Calculated properties

CuInSiS4 in I-4, Al on Si's site, in the growth that favours it most by r2SCAN with HSE06 band edges => formation energy with the Fermi level at midgap 0.19 eV
Cd1 Se2 Zn1 in P3m1, selenium antisite on the zinc site, at the chemical potential limit most favorable to the defect by r2SCAN+rVV10 with HSE06 band edges (remark: further charges may be stable) => formation energy with the Fermi level at midgap 1.28 eV
B1 N1 in P63/mmc, vacant nitrogen site, at the chemical potential limit most favorable to the defect by r2SCAN+rVV10 with HSE06 band edges (remark: The perfect crystal gains by a distortion that a defect or a carrier set off in another calculation, so it is probably unstable at 0 K, and these numbers are for the undistorted form; From another starting structure this defect rearranged the whole cell, so a lower form exists, its energies are upper limits, and its levels may be wrong) => formation energy with the Fermi level at midgap 4.92 eV
Hf3 O8 Si1 in I-42m, oxygen self-interstitial, at the chemical potential limit most favorable to the defect by r2SCAN with HSE06 band edges => formation energy with the Fermi level at midgap 1.99 eV
Br9 Rb1 Ti2 in P2/c, bromine self-interstitial, host decomposition products as atomic reservoirs by r2SCAN+rVV10 with HSE06 band edges => formation energy with the Fermi level at midgap 2.20 eV
LaSe2 in P21/c, F on Se's site, site 4e at 0.5 0.68 0.38, in the growth that favours it most by r2SCAN+rVV10 with HSE06 band edges (remark: further charges may be stable) => formation energy with the Fermi level at midgap 1.04 eV
Ca1 O5 Te2 in P21/c, nitrogen at the oxygen position, Wyckoff 4e, fractional coordinates (0.2, 0.52, 0.85), defect formation energy minimized over allowed chemical potentials by r2SCAN with HSE06 band edges => formation energy with the Fermi level at midgap 3.16 eV
Ba2 Bi1 La1 O6 in C2/m, hydrogen interstitial, at the chemical potential limit most favorable to the defect by r2SCAN with HSE06 band edges (remark: further charges may be stable) => formation energy with the Fermi level at midgap 0.26 eV